Calculated properties

Calculations on SrCaBiTaO6 (space group P21, monoclinic) with r2SCAN meta-GGA yield a density of 7.14 g/cm³, an energy above competing phases of 52 meV/atom and a cohesive energy of 5.89 eV/atom.

Calculations on Ag2BeSnSe4 (110) (space group I-4, tetragonal) with the study of adsorption in HSE06 (starting from r2SCAN+rVV10's structures) yield an adsorption energy of O by HSE06 of 1.27 eV, an adsorption energy of S by HSE06 of -0.08 eV and an adsorption energy of O less that of S by HSE06 of 1.35 eV.

Calculations on Ba3Ca3CuSb2 (11-21) (space group P-62m, hexagonal) with r2SCAN meta-GGA yield a surface energy of 0.54 J/m².

With band alignment in G0W0 (on r2SCAN's bands), we obtain for LiTlCa2O4 (100) (space group I4/mmm, tetragonal) (against: TiO2) (remark: the crystal distorts in a learned potential) an ionisation energy by G0W0 of 5.06 eV, an electron affinity by G0W0 of 3.15 eV, a barrier for electrons from rutile TiO2 by G0W0 at the most stable face of 1.63 eV, a barrier for holes from rutile TiO2 by G0W0 of -3.11 eV and a limiting barrier from rutile TiO2 by G0W0 of -3.11 eV.

With r2SCAN meta-GGA, we obtain for LuZn8Co15S32 (space group R3m, rhombohedral) a bulk modulus of 111 GPa.

Calculations on Al2O3 (space group Pna21) with r2SCAN meta-GGA yield a density of 3.77 g/cm³, an energy above competing phases of 25 meV/atom and a cohesive energy of 6.42 eV/atom. As measured, it has a density of 3.72 g/cm³ (κ). As measured, Al2O3 (phase not stated) has a cohesive energy of 6.428 eV per atom.

With r2SCAN+U, we obtain for LiCoP2O7 (space group C2, monoclinic) a magnetic moment of 0.00 μB per atom.

Calculations on the (0001) surface of La4Ni17Ru3 (space group P-62m) with r2SCAN meta-GGA yield a surface energy of 1.99 J/m².

With r2SCAN meta-GGA, we obtain for cobalt mononitride (CoN) (space group F-43m, cubic) a largest atomic moment of 1.12 μB, a magnetisation of 0.00 T, a size of the spin polarisation at Fermi level of 0.00 % and a lead of parallel spins over the best other order of -37.1 meV per magnetic atom.

With r2SCAN+rVV10, we obtain for Mg8MoCd8Sn15As31Se (space group P1, triclinic) (remark: the magnetic order is undecided) a magnetic moment of 0.02 μB per atom.

With r2SCAN meta-GGA, we obtain for MgZr2N (space group P63/mmc, hexagonal) a shear modulus of 70 GPa and a Young's modulus of 172 GPa.

With HSE06 hybrid DFT, we obtain for LaAcO2S (space group P3m1) a calculated band gap of 4.29 eV.

Calculations on Hf7N (11-21) (space group P63/mmc, hexagonal) with GGA-PBEsol yield a surface energy of 2.15 J/m².

Calculations on Rb5Ti4O6F9 (space group C2/m) with HSE06 hybrid DFT yield a volume of 14.8 Å³ per atom.

Calculations on CaLu2HfSe6 (space group C2/m, monoclinic) with r2SCAN meta-GGA yield a magnetic moment of 0.00 μB per atom.

With r2SCAN meta-GGA, we obtain for ordered NiGe0.5Si0.5 (space group P21/m, monoclinic) (slab: large) an adsorption energy of H less that of Cl by r2SCAN of 0.94 eV.